According to hybrid DFT (HSE06), substitutional Mn in cubic C (#227) (net charge: +1, number of unpaired electrons: 2) (remark: from a small supercell, whose images affect the defect strongly) has a nearest-neighbor Mn–C distance (4 C atoms) of 1.76 Å and a radial force constant k_r between Mn and each of its 4 nearest C neighbours of 27.8 eV/Å².